First-principles data

Task: estimate the HSE06-D3(BJ)//r2SCAN+rVV10 result for the etch step F2(g) → F (on a further Ge and a further Ge) + F (on the site's own Ge), with the surface's Ge-Ge parted (the first reaction of F2 near the Ge-Si back bond of (*Ge)(*Si)GeF2; once the site has reacted with 1 F2) on (2×1) Si$_{0.5}$Ge$_{0.5}$(100) with one fluorine atom chemisorbed on each atom of the surface dimers (at a site with one Ge that starts bonded to F at 1.72, F at 1.78, Si at 2.40 and Ge at 2.43 Å, 1.22 nm² cell) (remark: not checked against measurements; one random arrangement of the alloy).
Answer: energy of adsorption before reaction (negative = favourable) -0.01 eV and reaction energy ΔE$_{r}$ (product relative to isolated reactants) -4.49 eV

Q: What does rev-vdW-DF2//r2SCAN+rVV10 give for the reaction O-H* + MoCl5 → O-MoCl4* + HCl (first ligand exchange) on hydroxylated monoclinic HfO$_{2}$($\bar{1}$11) surface with terminal and bridging OH densities of 2.3 and 2.3 nm⁻², respectively (1.31 nm² cell) (remark: not checked against measurements; other bonds change too)?
A: The ΔE$_{ads}$ before reaction (negative if bound) is -2.58 eV.

Q: What does ωB97M-V//r2SCAN+rVV10 give for the reaction GaCl(g) + NH2* → NH(GaHCl)* (insertion in a surface bond) at a surface Al atom on AlN(0001) with H background coverage around the reaction site (H on three top atoms in four, a neighbouring Al bears H, 1.00 nm² cell) (remark: not checked against measurements; the surface rearranged as it relaxed)?
A: The ΔE$_{ads}$ before reaction (negative if bound) is -2.17 eV.

Q: What does HSE06-D3(BJ)//r2SCAN+rVV10 give for the reaction AsH3(g) + CH3* → AsH2* + CH4(g) (exchange with a surface group; the molecule's H atom bonds to the surface group's C atom, and the rest of the molecule stays on the surface) at a surface Al atom on otherwise bare AlSb(110) (a neighbouring Sb bears H, 1.61 nm² cell) (remark: not checked against measurements)?
A: The ΔE$_{ads}$ before reaction (negative if bound) is -1.10 eV, the ΔE$_{rxn}$ from the separated reactants to the separated products is -0.93 eV, the energy of the adsorbed products relative to the separated reactants, before desorption is -1.22 eV and the energy cost of desorbing the gaseous product from the surface is 0.29 eV.

Q: What does HSE06-D3(BJ)//r2SCAN+rVV10 give for the etch step Br2(g) → Br (on a further Ge) + Br (on the site's own Ge), with the surface's Ge-Ge and Ge-Ge (the named bond) parted, and Ge-H formed (the first reaction of Br2 near the Ge-Ge back bond of (*Ge)3GeH) on Ge(111), with one H on each top Ge atom (1.25 nm² cell) (remark: not checked against measurements)?
A: The energy of adsorption before reaction (negative = favourable) is -0.43 eV and the reaction energy ΔE$_{r}$ (product relative to isolated reactants) is -0.50 eV.

Q: What does HSE06-D3(BJ)//r2SCAN+rVV10 give for the reaction GeH3SiH3(g) → GeH2SiH3* + H* (dissociative adsorption) at facing atoms of two dimer rows (bare Si and bare Si) on bare (001) face of silicon in its (2×1) phase (2.36 nm² cell) (remark: not checked against measurements)?
A: The pre-reaction adsorption energy (negative = energetically favorable) is -0.91 eV.

Task: estimate the HSE06-D3(BJ)//r2SCAN+rVV10 result for the ligand transfer F* + AlCl(CH3)2 → CH3* + AlFCl(CH3), which hands CH3 to a top Si atom (originally bonded to 3 N and 1 F) on (0001)-oriented β-Si$_{3}$N$_{4}$ with a mixed surface termination of F (6.0 per nm²) and NH (6.0 per nm²) (1.50 nm² cell) (remark: not checked against measurements).
Answer: adsorption energy of the reactant in the initial state, negative when bound -0.97 eV, ΔE$_{rxn}$ (separated reactants → separated products) -0.29 eV, ΔE from separated reactants to adsorbed products, prior to desorption -0.86 eV and desorption energy of the gaseous reaction product 0.57 eV

Q: What does rev-vdW-DF2//r2SCAN+rVV10 give for the reaction O-H* + AlMe3 → O-AlMe2* + CH4 (first ligand exchange) on amorphous Al2O3 with 7.2 OH per nm² (1.11 nm² cell) (remark: not checked against measurements; one patch of a glass that a learned potential made)?
A: The ΔE$_{ads}$ before reaction (negative if bound) is -1.62 eV, the ΔE$_{rxn}$ from the separated reactants to the separated products is -3.10 eV, the energy of the adsorbed products relative to the separated reactants, before desorption is -3.29 eV and the energy cost of desorbing the gaseous product from the surface is 0.19 eV.

Task: estimate the RPBE//r2SCAN+rVV10 result for the reaction H2O(g) → OH* + H* (dissociative adsorption; OH goes to the Ga atom and H to the Sb atom) at two bonded surface atoms (bare Ga and bare Sb) on clean (110)-oriented GaSb surface (1.58 nm² cell) (remark: not checked against measurements).
Answer: ΔE$_{ads}$ before reaction (negative if bound) -0.34 eV and ΔE$_{rxn}$ from the separated reactants to the product 0.44 eV

Q: What does HSE06-D3(BJ)//r2SCAN+rVV10 give for the reaction O-H* + SiH3(NiPr2) → O-SiH3* + HNiPr2 (first ligand exchange) on anatase TiO$_{2}$(001) with a terminal hydroxyl coverage of 4.7 OH/nm² (1.28 nm² cell) (remark: not checked against measurements)?
A: The ΔE$_{ads}$ before reaction (negative if bound) is -0.94 eV, the ΔE$_{rxn}$ from the separated reactants to the separated products is -0.82 eV, the energy of the adsorbed products relative to the separated reactants, before desorption is -1.37 eV and the energy cost of desorbing the gaseous product from the surface is 0.55 eV.

Q: What does rev-vdW-DF2//r2SCAN+rVV10 give for the reaction O-SiMe2(NMe2)* + H2O → O-SiMe2(OH)* + HNMe2 (co-reactant's ligand exchange; following O-H* + SiMe2(NMe2)2 → O-SiMe2(NMe2)* + HNMe2; the grafted Si is bonded to one O of the surface) on a-InGaZnO$_{4}$ at a surface coverage of 6.9 OH/nm² (1.16 nm² cell) (remark: not checked against measurements; one patch of a glass that a learned potential made)?
A: The pre-reaction adsorption energy (negative = energetically favorable) is -0.69 eV, the ΔE$_{rxn}$ (separated reactants → separated products) is -0.32 eV and the reaction energy at the best site found, after byproduct desorption and relative to the separated reactants is -0.37 eV.

Task: estimate the HSE06-D3(BJ)//r2SCAN+rVV10 result for the etch step CH3F(g) → CH3 (on 1 As) + F (on 1 Ga) (CH3F breaking its C-F bond) on unpassivated In$_{0.5}$Ga$_{0.5}$As(110) surface (1.46 nm² cell) (remark: not checked against measurements; the alloy is an ordered stand-in).
Answer: energy of adsorption before reaction (negative = favourable) -0.42 eV and reaction energy ΔE$_{r}$ (product relative to isolated reactants) -1.47 eV